With r2SCAN-D4//ωB97X-D3(BJ), we obtain for the electron-induced loss of a singly charged bromine cation from gas-phase InF2Br leaving neutral InF2 and 2 free electrons (remark: not checked against measurements) a thermodynamic threshold energy at 0 K of 14.90 eV.
Calculations on an additional H atom in a-Ti37Al27C36 (averaged over cells, 50% occupancy of the most stable site in equilibrium with ideal H2 gas) with PBEsol on rescaled r2SCAN geometries (remark: not checked against measurements; a learned potential made the glass) yield a decadic logarithm of the 25 °C gas pressure in bars of -11.3, a decadic logarithm of the 100 °C gas pressure in bars of -7.6 and a decadic logarithm of the 400 °C gas pressure in bars of -1.1.
With HISS + transition-state theory with a kT/h prefactor, we obtain for a regular O atom near the interface of amorphous Al2O3 on amorphous InGaZnO4 (0.4 Å into the amorphous Al2O3 from interface 2, total charge +1, reaction: O-H → H on another O, sought towards the channel's middle) (remark: one path at one site in one model; not checked against measurements) a log10 of the backward rate constant in s⁻¹, including ZPE correction, at 125 °C of 2.3 and a log10 of the backward rate constant in s⁻¹, including ZPE correction, at 400 °C of 6.9.
Calculations on HCl(ads) on Si-terminated t-MoSi2(112) (Cl precoverage = 4.8 nm⁻²) (supercell area of 1.24 nm²) with rev-vdW-DF2 yield a q_Bader(ads) of -0.01 e, a Δφ on adsorption of -0.01 eV and an ω_max of the adsorbate (harmonic) of 2604 cm^-1.